Calculations on an aluminum vacancy defect in theta-aluminum(III) oxide (charge -2, spin 1/2, on the Al site with 4 O at a mean 1.77 Å, about Cs symmetry, nucleus: Al with 4 O at 1.73 to 1.77 Å, 3.18 Å from the atom with the most spin) with hybrid DFT (HSE06) yield an aluminum-27 nuclear quadrupole coupling eQV_zz/h of -5.65 MHz, an EFG asymmetry parameter η of 0.62 and a N↑ − N↓ in the atom's Voronoi cell of -0.001 electrons.
With hybrid DFT (HSE06), we obtain for a vacancy of Al in wurtzite AlN (P63mc) (charge -2, spin 1/2, about Cs symmetry, nucleus: Al with 4 N at 1.87 to 1.90 Å, 1.87 Å from the atom with the most spin, mean of 2 alike) an aluminum-27 nuclear quadrupole coupling eQV_zz/h of 3.85 MHz, an EFG asymmetry parameter η of 0.75, a N↑ − N↓ in the atom's Voronoi cell of 0.000 electrons, a site-projected net spin of s character (PAW sphere) of -0.003 electrons, a N<sub>p</sub>↑ − N<sub>p</sub>↓ in the atom's PAW sphere of -0.005 electrons and a d contribution to the site's PAW-sphere spin magnetisation of 0.004 electrons.